DFT results

crystal & system & method & remark & ¹⁷O isotropic hfcc [MHz] & ¹⁷O HFC tensor principal value of least magnitude [MHz] & intermediate-magnitude principal component of the oxygen-17 hyperfine interaction [MHz] & principal ¹⁷O HFCC (largest in magnitude) [MHz] \\
\hline
amorphous Ga2O3 & O atom (neighbours Ga at 1.85 Å (which has 4 O), Ga at 1.89 Å (4 O), Ga at 1.96 Å (5 O); 3.46 Å from the defect) at an O vacancy holding one H (charge 0; as H on metal; the missing O was bonded to 3 Ga; nearest metals Ga at 1.6 Å, Ga at 2.0 Å, Ga at 2.1 Å, Ga at 3.3 Å and Ga at 3.4 Å) & r2SCAN & not checked against measurements; a learned potential made the glass; this form is never the stable one in HSE06 & -57.6 & -50.1 & -50.3 & -72.5 \\
InGaZnO4 (amorphous, low density, 5.24 g/cm³) & O atom (neighbours Ga at 1.87 Å (which has 4 O), Zn at 1.88 Å (4 O), In at 2.07 Å (3 O); 3.45 Å from the defect) at an O vacancy holding one H (charge 0; as H on metal; the missing O was bonded to 2 Ga and 2 Zn; nearest metals Ga at 1.7 Å, Zn at 2.5 Å, Ga at 2.9 Å, In at 3.3 Å and Zn at 3.5 Å) & r2SCAN & not checked against measurements; a learned potential made the glass; this form is never the stable one in HSE06 & -48.6 & -38.9 & -39.2 & -67.6 \\